Computed values

film of YPt<sub>2</sub> (100) (Fd-3m) on MgSiAs<sub>2</sub> (101) (I-42d) by r²SCAN+rVV10 (remark: this method failed a lab check: work of separation) => work of separation W<sub>sep</sub> 2.18 J/m^2